formula  symmetry  system  method  remark  result
orthorhombic BeGeCTe  I2₁2₁2₁  uniaxial strain ∥ [100]: -0.8%  r2SCAN  -  a-axis lattice constant 4.916 Å; unit cell dimension b 5.030 Å; cell parameter along the c axis 10.88 Å; density 5.463 g/cc; mean NN distance 2.088 Å; shortest bond length from Te to its first coordination sphere 2.538 Å
tetragonal RbGeBr₂I  P4/mmm  P = 2 GPa  WC  doubtful: the gap is so narrow that the bands may be crossed or inverted  theoretical smallest direct gap 0.075 eV